Pca2₁ Hf$_{0.5}$Zr$_{0.5}$O$_2$ with 3.12% Mg on cation sites, compensated by vacancies on 1.56% of O sites, coherent with the (001) plane of the polar phase at +1% biaxial strain, in its own most stable orientation, one SQS supercell (Zr$_{16}$Hf$_{15}$MgO$_{63}$)
functional: r2SCAN+rVV10
effective number of nearest neighbors of O: 3.4
average bond length l$_{av}$ of O: 2.137 Å

polar orthorhombic (Pca21) ZrO2 with La on 9.38% of the cation sites and V on 9.38% of the cation sites, stress-free, one quasi-random Zr26La3V3O64 cell
functional: r2SCAN+rVV10
remark: the polar phase is strongly distorted
effective number of nearest neighbors of O: 2.9
average bond length l$_{av}$ of O: 2.085 Å

antipolar Pbca-Hf$_{0.25}$Zr$_{0.75}$O$_2$ with 6.25% of the host cations replaced by barium and 3.12% of the oxygen sites left vacant to compensate, relaxed lattice parameters and positions (zero stress), one Zr$_{23}$Hf$_7$Ba$_2$O$_{62}$ SQS, no configurational averaging
functional: r2SCAN+rVV10
effective number of nearest neighbors of O: 3.2
average bond length l$_{av}$ of O: 2.137 Å

antipolar orthorhombic (Pbca) Hf0.25Zr0.75O2 with Si on 3.12% of the cation sites, stress-free, one quasi-random Zr24Hf7SiO64 cell
functional: r2SCAN+rVV10
effective number of nearest neighbors of O: 3.3
average bond length l$_{av}$ of O: 2.119 Å

sodium and indium co-doped ZnO, rocksalt phase, at 8.33% and 8.33% of the cation sites, respectively, relaxed lattice parameters and positions (zero stress), one Zn$_{40}$Na$_4$In$_4$O$_{48}$ SQS, no configurational averaging
functional: r2SCAN+rVV10
effective number of nearest neighbors of O: 5.8
average bond length l$_{av}$ of O: 2.144 Å

polar orthorhombic (Pca21) Hf0.75Zr0.25O2 with Gd on 6.25% of the cation sites and compensating vacancies on 1.56% of the O sites, stress-free, one quasi-random Hf23Zr7Gd2O63 cell
functional: r2SCAN+rVV10
effective number of nearest neighbors of O: 3.4
average bond length l$_{av}$ of O: 2.137 Å

orthorhombic antipolar HfO$_2$ (space group No. 61, Pbca) containing magnesium on 3.12% and niobium on 6.25% of its cation sites, relaxed lattice parameters and positions (zero stress), one Hf$_{29}$Nb$_2$MgO$_{64}$ SQS, no configurational averaging
functional: r2SCAN+rVV10
effective number of nearest neighbors of O: 3.4
average bond length l$_{av}$ of O: 2.124 Å

orthorhombic antipolar ZrO$_2$ (space group No. 61, Pbca) containing silicon on 6.25% and cerium on 6.25% of its cation sites, relaxed lattice parameters and positions (zero stress), one Zr$_{28}$Si$_2$Ce$_2$O$_{64}$ SQS, no configurational averaging
functional: r2SCAN+rVV10
effective number of nearest neighbors of O: 3.1
average bond length l$_{av}$ of O: 2.096 Å

polar Pca2₁ Hf$_{0.5}$Zr$_{0.5}$O$_2$ with cation-site Al and anion-site F fractions of 6.25% and 3.12% respectively, relaxed lattice parameters and positions (zero stress), one Hf$_{15}$Zr$_{15}$Al$_2$O$_{62}$F$_2$ SQS, no configurational averaging
functional: r2SCAN+rVV10
effective number of nearest neighbors of O: 3.3
average bond length l$_{av}$ of O: 2.115 Å
effective number of nearest neighbors of F: 1.9
average bond length l$_{av}$ of F: 2.086 Å

cation-codoped polar orthorhombic ZrO$_2$ containing Sr (6.25% of cation sites) and W (6.25% of cation sites), relaxed lattice parameters and positions (zero stress), one Zr$_{28}$Sr$_2$W$_2$O$_{64}$ SQS, no configurational averaging
functional: r2SCAN+rVV10
effective number of nearest neighbors of O: 3.2
average bond length l$_{av}$ of O: 2.127 Å

antipolar Pbca-Hf$_{0.5}$Zr$_{0.5}$O$_2$ with 3.12% of the host cations replaced by barium and 1.56% of the oxygen sites left vacant to compensate, coherent with the (111) plane of the polar phase at -2% biaxial strain, in its own most stable orientation, one SQS supercell (Zr$_{16}$Hf$_{15}$BaO$_{63}$)
functional: r2SCAN+rVV10
effective number of nearest neighbors of O: 3.3
average bond length l$_{av}$ of O: 2.125 Å

cation-codoped polar orthorhombic ZrO$_2$ containing La (12.5% of cation sites) and W (6.25% of cation sites), relaxed lattice parameters and positions (zero stress), one Zr$_{26}$La$_4$W$_2$O$_{64}$ SQS, no configurational averaging
functional: r2SCAN+rVV10
effective number of nearest neighbors of O: 3.1
average bond length l$_{av}$ of O: 2.129 Å

HfO$_2$ in the tetragonal P42/nmc phase with 3.12% scandium and 3.12% phosphorus substitution on the cation sublattice, relaxed lattice parameters and positions (zero stress), one Hf$_{30}$ScPO$_{64}$ SQS, no configurational averaging
functional: r2SCAN+rVV10
effective number of nearest neighbors of O: 3.2
average bond length l$_{av}$ of O: 2.093 Å

HfO$_2$ in the tetragonal P42/nmc phase with 3.12% magnesium and 3.12% molybdenum substitution on the cation sublattice, relaxed lattice parameters and positions (zero stress), one Hf$_{30}$MgMoO$_{64}$ SQS, no configurational averaging
functional: r2SCAN+rVV10
effective number of nearest neighbors of O: 3.2
average bond length l$_{av}$ of O: 2.113 Å